According to transition-state theory on optB88-vdW//r²SCAN+rVV10 (no better than guessing on published processes), the initial uptake of (cyclopentadienyl)indium with no inhibitor on clean Mo(110) compared with amorphous SiO2 with an OH density of 4.1 nm⁻² (precursor at 10 Pa) (remark: r2SCAN+rVV10 missed its lab check on sticking probabilities; first steps on ideal surfaces, not a film's selectivity; one patch of a glass that a learned potential made; the reference surface relaxed to a lower form; the slab has a lower form; this approach missed its lab check on selectivity; uptake on Mo(110) may be too high) has an orders of magnitude by which uptake on Mo(110) is faster than on SiO2 at 150 °C of 0.6, an orders of magnitude by which uptake on Mo(110) is faster than on SiO2 at 250 °C of 1.0 and an orders of magnitude by which uptake on Mo(110) is faster than on SiO2 at 350 °C of 1.3.
At the a collision-limit estimate on ωB97M(2)//PBE0-D3(BJ) level, the gas-phase reaction SnH3(NH2) → SnH2(NH2) + H (remark: not checked against measurements) shows a common logarithm of an upper bound on the high-pressure-limit rate constant in s⁻¹ at 200 °C of -17.4, a common logarithm of an upper bound on the high-pressure-limit rate constant in s⁻¹ at 300 °C of -11.5 and a common logarithm of an upper bound on the high-pressure-limit rate constant in s⁻¹ at 400 °C of -7.3.
At the transition-state theory on r²SCAN-D4//PBE0-D3(BJ) level, the gas-phase reaction PH2(NEt2) → PH3 + EtN=CHMe (remark: not checked against measurements) shows a decadic logarithm of k∞ in s⁻¹ at a temperature of 200 °C of -19.1, a decadic logarithm of k∞ in s⁻¹ at a temperature of 300 °C of -13.4 and a decadic logarithm of k∞ in s⁻¹ at a temperature of 400 °C of -9.3.
According to ωB97X-D3(BJ), gaseous CF3CH2I⁺ (doublet, cation of: 1,1,1-trifluoro-2-iodoethane) has a Hirshfeld spin density on the carbon bearing no hydrogen atoms of 0.00, a Hirshfeld ρ_s(CH2 group) of 0.05 and a Hirshfeld spin population on the I atom of 0.94.
At the PBE0-D3(BJ)/SMD//B3LYP-D4 with 12 explicit outer waters level, the complexation reaction [MoCl5(H2O)] + Cl⁻ ⇌ [MoCl6]⁻ + H2O in aqueous solution (remark: the same calculation in ωB97M-V/SMD missed its lab check; the method's mean absolute error on like measurements is 2.2 log units; a species often fell apart among outer waters) shows a base-10 logarithm of the binding constant K at 25 °C of -5.6.
At the r²SCAN + Kubo-Greenwood on PBEsol geometries level, randomly distributed substitutional Pt on Ni sites in NiSi (Pnma, #62) (12.0 per 100 lattice sites, or 24% of the Ni sites, atoms at rest, averaged over directions) (remark: not checked against measurements) shows a residual resistivity ρ_0 of 22.7 μΩ cm and a residual electrical resistivity normalized by defect concentration of 1.9 μΩ cm per % of sites.
According to a mean-field microkinetic model on rev-vdW-DF2 (worse than guessing on published processes), Mo thermal ALD on Mo(110) with MoCl5 as the precursor and (CH3)3CNH2 as the co-reactant (doses: 10 Pa for 2 s then 100 Pa for 10 s, with 5 s purges) (remark: this model missed its lab check; no growth of Mo, with solid MoCl2 favoured; that may be false, as this functional puts deposition too far uphill) has a net areal density of Mo atoms added per cycle at 100 °C of 0.00 atoms/nm², a net areal density of Mo atoms added per cycle at 200 °C of 0.00 atoms/nm², a net areal density of Mo atoms added per cycle at 300 °C of 0.00 atoms/nm² and a net areal density of Mo atoms added per cycle at 400 °C of 0.00 atoms/nm².
According to r²SCAN+rVV10, EtOH adsorbed on fluorinated monoclinic HfO2(-111), with 18.3 F per nm² (coverage 0.76 per nm², intact) (remark: the surface is metastable, as it has a lower form; a bond of the surface opens) has an adsorption-induced deformation energy of the surface of 0.69 eV, an energy cost of distorting the adsorbate from its free geometry to its adsorbed geometry of 0.08 eV, a ΔE_int of the deformed adsorbate and slab of -2.22 eV and an E_ads,nl (nonlocal dispersion part of the adsorption energy) of -0.31 eV.
At the r2SCAN level, Na_i diffusion in HfZrO4 (Pc, #7) (an ordered alloy, path: the lowest for long-range travel along one line, charge +1) (remark: a rival form or path lies close; not checked against measurements) shows a ΔP_min, lowest principal value of the transition-state elastic dipole tensor less the orientational average of the ground-state one (P > 0 for expansion) of -7.1 eV, a middle eigenvalue of ΔP = P_saddle − ⟨P_ground state⟩, with ⟨ ⟩ the average over orientations (positive for lattice expansion) of 3.5 eV and a ΔP_max, largest principal elastic dipole of the transition state after subtracting the orientation-averaged ground-state dipole (positive for dilatation of the crystal) of 20.2 eV.
According to r²SCAN-D4/SMD//B3LYP-D4, the aqueous cleavage of the Si-F bond of Si(SiH3)3-F (a cluster model of silicon after a halogen's etch) by HO2⁻ (keeping its O-O bond) (3 further explicit waters, etchant at 1 mol/L, an alternative to the lowest path found, associative path) (remark: this method missed its lab check; rough, as a constrained structure stands in for a saddle) has a Gibbs free energy barrier at 25 °C (largest rise from the reactants or any preceding minimum) of 33.2 kJ mol⁻¹.
According to LDA, In-doped rocksalt Al0.83Sc0.17N with 2.08% of the cation sites substituted (stress-free, one quasi-random Al39Sc8InN48 cell) (remark: the same calculation in r2SCAN+rVV10 missed its lab check) has an energy above the wurtzite phase of 124.5 meV per formula unit.
According to scalar-relativistic MP2, the hydrogen–zinc neutral-atom pair in isolation (lowest electronic state found, relative to the separate atoms) (remark: not checked against measurements) has an interatomic potential at 1.2 Å of 0.477 eV, an interatomic potential at 1.3 Å of -0.267 eV and an interatomic potential at 1.4 Å of -0.654 eV.
According to r²SCAN-D4//ωB97X-D3(BJ), the gas-phase ion-pair formation e⁻ + SiF3(OiPr) → SiF2(OiPr)⁺ + F⁻ + e⁻ (remark: not checked against measurements) has a thermochemical threshold at 0 K of 11.24 eV.
According to r2SCAN, Th in fcc Ir at the Σ = 11 symmetric tilt boundary, GB plane (113), rotation axis [1-10] (substituting on the most compressed Ir site, one solute atom per 0.86 nm²) (remark: this method missed its lab check) has a segregation energy relative to a substitutional site in bulk Ir (negative = favorable segregation) of -0.03 eV.
According to r2SCAN, Zr vacancy in Zr4Al3 (P6/mmm) (remark: this method missed its lab check on diffusion in compounds; uses lower magnetic states in which it wasn't relaxed) has an E_m along c of 0.32 eV and an activation enthalpy for diffusion parallel to c, ΔH_f + ΔH_m, at stoichiometry and 300 °C of 2.63 eV.
According to LAK + Landauer transport, Sc at the Σ5 [001] symmetric tilt grain boundary with (310) boundary plane in fcc Cu (substituting for Cu, 1.24 solute atoms per nm²) (remark: the same calculation in r2SCAN missed its lab check on pure metals' clean boundaries; may not be converged) has a solute contribution to the specific grain boundary resistance of 0.067 fΩ m², a RA of 0.224 fΩ m², a mean electron reflection probability of 20.4 % and a specific Landauer conductance (per unit area) of 0.9093 ×10¹⁵ S/m².
According to DD-RSH-CAM, B on O's site in ferroelectric LiNbO3 (R3c) has a shortest B–O separation, defect charge -1 of 1.37 Å, an off-centre displacement of the B atom at charge -1 of 1.62 Å, a shortest B–Nb separation, defect charge -3 of 2.03 Å and an off-centre displacement of the B atom at charge -3 of 0.69 Å.
According to LDA on r²SCAN+rVV10 geometries, a shorted capacitor of wurtzite AlN (0001) between Si-ended NiSi2(001) electrodes (8 cation planes thick, fluorite-type NiSi2 strained to fit the film, abrupt single-domain model) (remark: not checked against measurements; an electrode reconstructed) has an out-of-plane electric field E_z inside the film (negative if antiparallel to P) of 3.7 MV/cm.
At the r²SCAN ΔSCF on r²SCAN+rVV10 geometries level, an O atom (bonded to H and C) of gaseous phenol (isolated molecule) shows an O 1s BE (vs. E_vac, one-point calibration to experiment) of 539.34 eV, a shift in O 1s core ionisation energy relative to oxygen attached to 2 H in H2O gas of -0.56 eV, an O 1s XPS shift due to initial-state effects, relative to O with 2 bonded H neighbors in H2O vapor of 0.86 eV and an O 1s BE shift due to final-state effects, referenced to O with 2 bonded H neighbors in H2O vapor of -1.42 eV.
According to r2SCAN, an H atom (neighbours Ga at 1.93 Å (which has 4 O), In at 2.00 Å (5 O), In at 2.23 Å (3 O); nearest O at 2.45 and 2.52 Å) at an O vacancy holding one H (charge -1; as H on metal; the missing O was bonded to 3 In and 1 Ga; nearest metals In at 1.7 Å, Ga at 2.2 Å, In at 2.2 Å, Ga at 2.5 Å and Ga at 3.5 Å) in a-InGaO (In:Ga = 2:1) (remark: such values missed their lab check, which had only other elements; a learned potential made the glass; metals trap two of the electrons, and in HSE06 such forms are almost never as stable as charge +1) has a quadrupolar coupling C_Q(²H) of 0.031 MHz and a η (EFG) of 0.79.
At the r²SCAN with spin–orbit coupling level, CaMgPd (Pnma, #62) (r2SCAN structure, axes b < a < c) shows a resistivity–mean free path product for transport along a, constant-λ approximation of 16.8 ×10⁻¹⁶ Ω m², a b-axis ρ₀λ figure of merit in the constant-mean-free-path approximation of 14.7 ×10⁻¹⁶ Ω m², a product of bulk resistivity and electron mean free path for current along c, with constant mean free path of 18.7 ×10⁻¹⁶ Ω m² and a resistivity-mean free path product ρλ in the constant-λ approximation (from the orientationally averaged conductivity) of 16.6 ×10⁻¹⁶ Ω m².
At the HSE06-D3(BJ) on r²SCAN+rVV10 geometries level, a free-standing porous h-BN monolayer (one six-atom ring missing, 6 edge atoms capped with one H each) interacting with a single NO molecule (remark: r2SCAN+rVV10 missed its lab check on the few such cases measured; the molecule can also react with the sheet) shows a ΔE_ads in the physisorption well (negative when bound) of -0.095 eV.
At the HSE06 on r²SCAN geometries level, a Ga atom (bonded to 4 O; 2.45 Å from the defect) at interstitial H (charge -1; as a hydroxyl; nearest metals Zn at 2.3 Å, Zn at 2.4 Å, Ga at 2.4 Å, Zn at 2.7 Å and Zn at 2.9 Å) in a-In–Ga–Zn–O with cation ratio In:Ga:Zn = 1:3:6 (remark: such values missed their lab check; a learned potential made the glass; metals trap two of the electrons, and in HSE06 such forms are almost never as stable as charge +1; the sign means little, as η is near 1) shows a ⁷¹Ga NMR quadrupolar coupling parameter C_Q of -13.4 MHz.
At the DD-PBE0 level, an O vacancy in amorphous In-Ga oxide (In:Ga = 1:2) (mean over samples) (remark: a learned potential made the glass; not checked against measurements) shows a depth of the thermodynamic transition level ε(+2/0) below the CBM, using the most stable site for each charge of 0.28 eV.
According to r2SCAN, L12 ZrRh3 (Pm-3m) (remark: not checked against measurements) has an electron-phonon mass enhancement parameter λ of 0.435, a transport EPC constant λ_tr of 0.432 and a logarithmically averaged phonon energy ħω_log of 18.5 meV.
According to ωB97X-D3(BJ), gaseous CF2ICF2I⁺ (doublet, rearranged, cation of: tetrafluoro-1,2-diiodoethane) has a zero-point energy of 0.653 eV, an ω_min (harmonic) of 62 cm^-1 and a maximum harmonic wavenumber ν̃_max of 1316 cm^-1.
At the r2SCAN level, an O atom (bonded to 1 In and 3 Ga; 3.05 Å from the defect) at an O vacancy (charge 0; the missing O was bonded to 1 In and 2 Ga; nearest metals Ga at 1.3 Å, Ga at 1.7 Å, In at 2.5 Å, Ga at 3.1 Å and Ga at 3.4 Å) in amorphous In-Ga-Zn oxide (In:Ga:Zn = 1:4:1) (remark: not checked against measurements; a learned potential made the glass; with the core hole its sign may differ) shows an initial-state O 1s core-level shift (CLS) from the mean O binding energy in the defect-free film of 0.13 eV and an initial-state O 1s core-level binding energy shift relative to the same atom in the defect-free structure of -0.01 eV.
According to r²SCAN-D4//ωB97X-D3(BJ), the gas-phase DEA reaction SiH3(OAc) + e⁻ → SiH2(OAc) + H⁻ (remark: not checked against measurements) has a thermochemical threshold at 0 K of 3.09 eV.
According to PBE0-D3(BJ)//ωB97X-D3(BJ), dissociative electron attachment to gas-phase Sb(CF3)2 forming CF3⁻ and Sb(CF3) (remark: not checked against measurements) has a thermochemical threshold at 0 K of 0.58 eV.
According to r²SCAN + transition-state theory, interstitial H in amorphous In2O3 (180-atom sample no. 3) (remark: a learned potential made the glass; not checked against measurements) has a proton/deuteron diffusivity ratio (100 °C) of 1.9, a proton/deuteron diffusivity ratio (200 °C) of 1.7, a proton/deuteron diffusivity ratio (300 °C) of 1.5 and a proton/deuteron diffusivity ratio (400 °C) of 1.4.
At the transition-state theory on PBE0-D3(BJ) level, the gas-phase reaction Si(tBu)4 → SiH(tBu)3 + Me2C=CH2 (remark: not checked against measurements) shows a decadic logarithm of k∞ in s⁻¹ at a temperature of 200 °C of -25.8, a decadic logarithm of k∞ in s⁻¹ at a temperature of 300 °C of -18.7 and a decadic logarithm of k∞ in s⁻¹ at a temperature of 400 °C of -13.7.
At the r²SCAN+rVV10 level, the etch step (*Si)SiH2F + H2O(g) → *SiH + SiH2F(OH)(g) (H2O breaking the last Si-Si back bond) on Si(111) surface with each topmost Si atom bonded to one H atom (1.15 nm² cell) (remark: this method missed its lab check on barriers) shows an E_a (from the adsorbed state) of 1.16 eV, a TS energy relative to isolated reactants of 0.94 eV, an activation energy of the reverse reaction starting from the adsorbed products of 2.00 eV and an overall reaction barrier, taken as the greatest climb from any state to a later one on the energy profile including desorption of 1.16 eV.